Compound  System  Method  Rh-C distance in the transition state (breaking bond) [Å]  Magnitude of the transition state's imaginary frequency (rigid slab) [cm-1]  Net Bader charge on the adsorbate in the transition state [e]  Zero-point correction to the forward barrier [eV]
formation of RhCl2* and CH3CH(CH2)CH3* from Rh(CH3CH(CH2)CH3)Cl2* on RhAl(110) terminated by both Al and Rh atoms  -  rev-vdW-DF2  2.48  132  -1.78  -0.10
Rh(cyclo[C(CHCH3)CHCHCHCH])(cod)* → Rh(cod)* + cyclo[C(CHCH3)CHCHCHCH]* on Rh(111)  cod: 1,5-cyclooctadiene  rev-vdW-DF2  2.34  152  -0.03  -0.04